formula  space group  case  method  static dielectric constant
Tl2PbI4  C2/m  -  GGA-PBEsol  20.6
Na2PtS2  Cmc21  -  GGA-PBEsol  11.7
Ba3Sc4O9  R-3  -  r²SCAN  25.6
Cu2SiS3  Cmc21  +2% uniaxial strain along [100], other dimensions held  r²SCAN  9.6